Simulation summary

AsGaIn≡As• near Al₂O₃ on As-terminated In₀.₅Ga₀.₅As(001), 1.4 Å into the In0.5Ga0.5As from interface 2, the lower As-terminated (001) face of In0.5Ga0.5As against Al2O3, total charge -1, reaction: As-H + H in a bond of the channel → bare As + H2
functional: r2SCAN meta-GGA
remark: one path at one site in one model; the bonds that change differ from those named; not checked against measurements
energy of the initial state relative to the neutral dangling bond alone, H2 in the gas and an electron at the conduction edge of In0.5Ga0.5As: -0.13 eV
energy of the transition state relative to the neutral dangling bond alone, H2 in the gas and an electron at the conduction edge of In0.5Ga0.5As: 1.08 eV
energy of the final state relative to the neutral dangling bond alone, H2 in the gas and an electron at the conduction edge of In0.5Ga0.5As: -0.16 eV